Task: estimate the GLLB-SC result for orthorhombic TiSi2C3 (Cmc21, orthorhombic).
Answer: theoretical energy gap 2.00 eV

Task: estimate the GW (G0W0 from PBE) result for CuAu-ordered AlGaAs2 (P-4m2) (+1% uniaxial strain along [100]).
Answer: theoretical energy gap 1.79 eV

Q: What does PBE give for pre-perovskite lead titanate (ε_[001] = -2%, uniaxial)?
A: The theoretical energy gap is 2.55 eV.

Q: What does LDA give for orthorhombic PtCoFe2 (Immm, orthorhombic)?
A: The theoretical energy gap is 0.00 eV.

Q: What does HSE06@PBE give for triclinic BiLi2AsF12 (P-1, triclinic) (uniaxial strain ∥ [001]: +1%, transverse dimensions constant)?
A: The theoretical energy gap is 4.89 eV.

Experimentally, SrHfO3 (cubic perovskite, Pm-3m) at ambient pressure has a band gap of 6.1 eV.
Q: What does GW (G0W0 from PBE) give for cubic SrHfO3 (strontium hafnate) (Pm-3m, cubic) (at 20 GPa)?
A: The theoretical energy gap is 5.81 eV.

Task: estimate the GW (G0W0 from PBE) result for orthorhombic SnGeO4 (Cmmm, orthorhombic).
Answer: theoretical energy gap 2.70 eV

Task: estimate the HSE06@PBE result for vacancy-ordered double perovskite rubidium hexabromoplatinate (using the K2PtBr6 cell parameters).
Answer: theoretical energy gap 2.17 eV

Q: What does r²SCAN give for hexagonal CdSiSe2 (P-6m2, hexagonal)?
A: The theoretical energy gap is 0.00 eV.

Q: What does PBEsol give for glaserite-type Cr2NaK3O8 (ε_[0001] = +2%, uniaxial)?
A: The theoretical energy gap is 2.94 eV.

Task: estimate the r²SCAN result for cubic ScTlK2Br6 (Fm-3m, cubic) (at 4 GPa).
Answer: theoretical energy gap 2.44 eV

Task: estimate the r²SCAN0 result for trigonal ScGe2SbTe5 (P3m1, trigonal) (ε_[11-20] = +3.6%, uniaxial) (remark: doubtful: the step to a band edge, which was taken from another method's bands, may not hold here).
Answer: theoretical energy gap 1.14 eV